Calculated properties

Formula & System & Functional & Remark & Zn 2p chemical shift in binding energy, referenced to the average of all Zn sites in the defect-free film [eV] \\
\hline
amorphous gallium zinc oxide with an atomic Ga:Zn ratio of 1:2 & Zn atom (with a share of the trapped electrons; neighbours O at 1.99, 2.03 and 2.10 Å; nearest metal Zn at 2.64 Å; 2.45 Å from the defect) at interstitial H (charge -1; as a hydroxyl; nearest metals Zn at 2.4 Å, Zn at 2.6 Å, Zn at 2.6 Å, Zn at 2.6 Å and Zn at 2.7 Å) & r2SCAN ΔSCF & not checked against measurements; a learned potential made the glass; metals trap two of the electrons, and in HSE06 such forms are almost never as stable as charge +1; includes a lasting rearrangement of the glass; without the cell's charged background, about 0.2 eV higher per unit of positive charge & 0.04 \\